Simulation summary

compound, space group, system, theory, calculated energy gap [eV]
Au5YLa4, "P4/mmm, tetragonal", "(110) slab, 7.8-Å-thick slab", PBEsol, 0.00
Cu2MgSiSe4, "I-42m, tetragonal", -, HSE06, 2.02
AgBa4Ge, "C2/c, monoclinic", "(001) slab, 12.3-Å-thick slab", HISS, 0.00
PdMgSr, "Pnma, orthorhombic", "(100) slab, 15.0-Å-thick slab", r2SCAN+D3(BJ)-ATM, 0.00
HfAg2BaSe4, "I222, orthorhombic", -, GW (G₀W₀@r2SCAN), 1.71
AlZn2La3, "P4/mmm, tetragonal", "(110) slab, 5.2-Å-thick slab", HISS+SOC, 0.00
SnMoS3Se, C2/m, "sheet, 2 layers", LDA (VWN), 0.00
In3Ga2P5, Imm2, "(010) surface, 10.1 Å film", HSE06, 1.76
CuFe2Zr2, "C2/c, monoclinic", -, r²SCAN, 0.00
VHf3S4Se4, "Pm, monoclinic", "2D sheet, 1-layer slab", BEEF-vdW, 0.00
ZnCdMgSe3, "P6_3mc, hexagonal", "(10-10) slab, 10.8-Å-thick slab", HISS, 2.88
Y2IrIn, P4/mmm, "(110) surface, 4.9 Å film", HISS, 0.00
Al2Ga3P5, Imm2, -, optB88-vdW, 1.70
NiIr2, "I4/mmm, tetragonal", -, vdW-DF3-opt1, 0.00
BiCuSr, "P-6m2, hexagonal", -, HSE06, 0.00
Al3Ga2P5, "R3m, rhombohedral", "(11-20) slab, 5.8-Å-thick slab", PBEsol, 0.39